Simulation summary

Compound & Symmetry & Method & Result \\
\hline
ordered Fr$_2$Te$_{0.5}$Se$_{0.5}$ & P4/mmm, #123 & r2SCAN+rVV10 & electrons per atom (filled shells, Te 5s) 1.9; band centre from the valence band top (filled shells, Te 5s) -9.08 eV; electrons per atom (filled shells, Te 5p) 5.3; band centre from the valence band top (filled shells, Te 5p) -0.42 eV; electrons per atom (filled shells, Se 4p) 5.4; band centre from the valence band top (filled shells, Se 4p) -0.36 eV \\
TaMnFeSi & F$\bar{4}$3m, #216 & r2SCAN & electrons per atom (filled shells, Ta 5d) 4.1; band centre from the valence band top (filled shells, Ta 5d) -3.34 eV; electrons per atom (filled shells, Mn 3d) 6.2; band centre from the valence band top (filled shells, Mn 3d) -1.60 eV; electrons per atom (filled shells, Fe 3d) 7.0; band centre from the valence band top (filled shells, Fe 3d) -2.02 eV \\
K2NaRhF6 & Fm-3m & r2SCAN shifted to the HSE06 gap & onset of direct absorption at 10 per μm 8.00 eV; direct absorption at 589 nm 0.00 per μm; efficiency of an ideal solar cell 0.5 μm thick by direct absorption 0.0 % \\
Ba$_4$PtGa$_4$ & P4$_2$/nmc, #137 & r2SCAN & permittivity at 633 nm (ε1) 4.1; permittivity at 633 nm (ε2) 20 \\
Cs$_4$RhO$_5$ & I4, #79 & r2SCAN & nearest neighbours (Rh–O) 1.83 Å; nearest neighbours (Cs–O) 2.88 Å \\
Mg$_2$PtGe & P6$_3$/mmc, #194 & r2SCAN & colour CIELAB (L*) 78; colour CIELAB (a*) -1; colour CIELAB (b*) 3; colour CIELAB (C*) 3 \\
LiTl$_4$Ni$_4$O$_{12}$ & P1, #1 & r2SCAN+U & formation energy -0.9 eV per atom \\
henmilite Ca$_2$Cu[B(OH)$_4$]$_2$(OH)$_4$ & P$\bar{1}$, #2 & r2SCAN & effective density of valence states at 300 K 3.2e+20 per cm³; distance to the next valence band of its spin 0.01 eV; distance to the valence top of the other spin 1.02 eV \\
Cu2AuGaSe4 & I-42m & r2SCAN & resistivity times mean free path along worst axis 18.4 ×10⁻¹⁶ Ω m² \\
LiCrVO4 & Imma & r2SCAN+U & electron mass (along a) 3.0 m_e; electron mass (along c) 3.9 m_e; electron mass (along b) 7.5 m_e \\
Co$_3$NiSi$_4$ & R3, #146 & r2SCAN & mean Bader charge (Co) -0.48 e; mean Bader charge (Ni) -0.43 e; mean Bader charge (Si) 0.47 e \\
AgPO$_4$ & C2/c, #15 & r2SCAN & shear modulus 21.0 GPa; Young's modulus 51.9 GPa; Poisson ratio 0.23; density 4.09 g/cm³; hydrostatic bulk modulus 28.5 GPa; universal anisotropy index 6.0 \\